* GaInPSb in Pmm2, +0.8% isotropic strain within the (010) plane: DFT-PBEsol maximum distance from Sb to its first-shell neighbors 2.773 angstrom, lattice strain perpendicular to the (010) planes -0.485 %
* AlIn₆As₅Sb₂ in Cm, -1% [010] uniaxial strain: DFT-PBEsol maximum distance from Sb to its first-shell neighbors 2.807 angstrom, avg. transverse strain ε_T 0.278 %
* SbAs₇ in Pm, +1.5% isotropic strain within the (100) plane: PBE+D3(BJ) maximum distance from Sb to its first-shell neighbors 2.700 angstrom, lattice strain perpendicular to the (100) planes -1.334 %
* Al₃In₃AsSb₅ in Pmm2, -1% isotropic strain within the (001) plane: DFT-r2SCAN maximum distance from Sb to its first-shell neighbors 2.800 angstrom, lattice strain perpendicular to the (001) planes 1.020 %
* GaBNSb in Pmm2, P = 6 GPa: rev-vdW-DF2 maximum distance from Sb to its first-shell neighbors 2.670 angstrom, volume strain ε_V -12.03 %
* Ni8As6BiSb in Fmm2, -3% uniaxial strain along [001]: DFT-PBE maximum distance from Sb to its first-shell neighbors 2.544 angstrom, avg. transverse strain ε_T 1.134 %
* SnGeSb₄Se₈ in Cm, +1.5% [100] uniaxial strain: DFT-PBE maximum distance from Sb to its first-shell neighbors 3.459 angstrom, avg. transverse strain ε_T -0.480 %
* Al₃Ga₂Sb₅ in Cm, -4.5% isotropic strain within the (001) plane: DFT-PBE maximum distance from Sb to its first-shell neighbors 2.681 angstrom, lattice strain perpendicular to the (001) planes 3.529 %